HSE06 on r2SCAN geometries predicts that an In atom (neighbours O at 2.14, 2.24, 2.25, 2.28, 2.28 and 2.30 Å; nearest metal In at 3.33 Å; 5.19 Å from the defect) at an O vacancy holding one H (charge 0; as H on metal; the missing O was bonded to 2 Ga and 1 Zn; nearest metals Ga at 1.8 Å, Ga at 1.9 Å, Zn at 2.6 Å, Ga at 3.5 Å and Zn at 3.6 Å) in amorphous mixed oxide of indium, gallium and zinc in the atomic proportions 1:3:2 (remark: a learned potential made the glass; this form is never the stable one in HSE06) has a net s spin on the atom (in its PAW sphere) of 0.002 electrons, a net p spin on the atom (in its PAW sphere) of 0.000 electrons and a net d spin on the atom (in its PAW sphere) of 0.000 electrons. DLPNO-CCSD(T)/CBS//B3LYP-D4 plus ωB97M-V/SMD solvation predicts that the aqueous cleavage of the Si-Cl bond of SiCl3-Cl by water (helped by HF) (3 further explicit waters, etchant at 1 mol/L, a second alternative to the lowest path found, associative path) (remark: this method missed its lab check) has a Gibbs energy barrier at 25 °C (largest rise from the reactants or any minimum reached first) of 65.6 kJ/mol.